First-principles data

clean W(110) vs. SiOCH modelled as methylated a-SiO₂ with 2.8 Si-CH₃/nm² and 1.4 OH/nm², initial uptake of bis(ethylcyclopentadienyl)ruthenium after the inhibitor bis(dimethylamino)dimethylsilane (100 Pa; a layer with a one-molecule gap in each cell wherever it stays, which leaves SiOCH with none), precursor at 10 Pa by transition-state theory on optB88-vdW//r²SCAN+rVV10 (no better than guessing on published processes) (remark: r2SCAN+rVV10 missed its lab check on sticking probabilities; first steps on ideal surfaces, not a film's selectivity; one patch of a glass that a learned potential made; the slab may have a lower form; this approach missed its lab check on selectivity; uptake on SiOCH may be too high; uptake on W(110) may be too high) -> log10 of the uptake rate on W(110) over that on SiOCH (250 °C) 14.7, log10 of the uptake rate on W(110) over that on SiOCH (350 °C) 12.4